| Formula | Case | Theory | Remark | log10(net TOF / s⁻¹) at 150 °C, without competing reactions | log10(net TOF / s⁻¹) at 250 °C, without competing reactions | log10(net TOF / s⁻¹) at 350 °C, without competing reactions |
|---|---|---|---|---|---|---|
| amorphous SiO2 film surface with an areal OH density of 4.1/nm² | reaction Mo(CO)6 → Mo(CO)5* + CO at a full inhibitor layer of HCOOH (bound by HCOOH + OH* → CHO2* + H2O; 4.1 per nm²), less one molecule per cell,, 1.45 nm² cell, gas at 10 Pa | transition-state theory on ωB97M-V//r2SCAN+rVV10 | not checked against measurements; one patch of a glass that a learned potential made; the slab has a lower form; with estimated vibrations | -10.6 | -8.5 | -7.0 |